Task: estimate the HSE12s result for CaFe2Si2 (I4/mmm).
Answer: computed energy band gap 0.00 eV

Task: estimate the HISS result for a (110) film of MgTiZn2 (thickness: approx. 9 Å).
Answer: computed energy band gap 0.00 eV

Task: estimate the HSE06 result for a (010) slab of double perovskite La2ZnRhO6 (11.3 Å thick film).
Answer: computed energy band gap 1.51 eV

Task: estimate the LDA result for the (11-20) surface of InTeS2 (R-3m) (7.5 Å film).
Answer: computed energy band gap 0.00 eV

Q: What does r2SCAN+D4 give for the (11-20) surface of CuInS2 (R3m) (7.8 Å film)?
A: The computed energy band gap is 0.56 eV.
As measured, bulk CuInS2 (chalcopyrite, I-42d) has a band gap of 1.5 eV (298 K).

Q: What does HISS give for a (110) film of CdSiSb2 (ca. 9 Å thick, in the ordered crystal's own setting)?
A: The computed energy band gap is 0.84 eV.

Task: estimate the HSEsol result for a (001) film of Ir2Rh (thickness of about 11 Å, with substitution of the outermost Rh by Au).
Answer: computed energy band gap 0.00 eV

Task: estimate the LDA result for Ir3Zn7 (C2/m).
Answer: computed energy band gap 0.00 eV

Task: estimate the PBEsol+DMFT result for a sheet of GeTiTe3 (R-3) (1 layer thick).
Answer: computed energy band gap 0.00 eV

Task: estimate the r2SCAN result for SbVO4 (Pbcn).
Answer: computed energy band gap 2.29 eV

Q: What does PBEsol give for a (010) slab of La2CoAg (P2_1/m) (8.9 Å thick film)?
A: The computed energy band gap is 0.00 eV.

Q: What does HSE06 give for a (110) slab of Cr8Ru (I4/mmm) (18.1 Å thick film)?
A: The computed energy band gap is 0.00 eV.

Task: estimate the HSE06 result for Ba6Al3InO12 (Amm2).
Answer: computed energy band gap 2.67 eV

Q: What does LDA give for a (110) slab of FeSi2 (P4/mmm) (9.5 Å thick film)?
A: The computed energy band gap is 0.00 eV.
In the lab, bulk FeSi2 (β, Cmce) shows a band gap of 0.85 eV (direct).

Task: estimate the HSE06 result for a (110) slab of tetragonal CeC2 (I4/mmm) (15.7 Å thick film).
Answer: computed energy band gap 0.00 eV
In experiments on bulk CeC2 (CaC2 type, I4/mmm), the band gap is 0 eV (metallic, no gap).

Task: estimate the HSE03 result for MgSc2B6 (P6/mmm).
Answer: computed energy band gap 0.00 eV